Calculated properties

Y8GeSe3S4 (space group R-3m, rhombohedral)
functional: r2SCAN
interband ε2 (0.5 eV): 50
interband ε2 (0.75 eV): 39
interband ε2 (1 eV): 15
interband ε2 (1.25 eV): 7.3
interband ε2 (1.5 eV): 5.0
interband ε2 (2 eV): 3.6

Fr2TcBr6 (space group Fm-3m)
functional: r2SCAN+rVV10
electrons per atom (filled shells, Tc 4d): 5.3
band centre from the valence band top (filled shells, Tc 4d): -2.51 eV
electrons per atom (filled shells, Br 4p): 5.4
band centre from the valence band top (filled shells, Br 4p): -1.46 eV